DFT results

α-aluminum oxide, Ca_Al-N_O associate, charge -1, spin 1/2, about C1 symmetry, nucleus: O with 4 Al at 1.85 to 1.99 Å, 2.59 Å from the atom with the most spin
functional: DD-PBE0 on HSE06 geometries
isotropic part of the ¹⁷O hyperfine tensor: -14.1 MHz
A_dip(¹⁷O) (A∥ = A_iso + 2A_dip): -6.49 MHz
¹⁷O nuclear quadrupole coupling e²Qq/h: 2.45 MHz
N↑ − N↓ in the atom's Voronoi cell: 0.035 electrons

CH2 adsorbed on Ru(0001) precovered with 2.5 acac per nm², 1.59 nm² cell, acac: acetylacetonate
functional: rev-vdW-DF2
remark: this method missed its lab check on clean surfaces
formation energy referenced to gas-phase CH₄ and H₂: 0.61 eV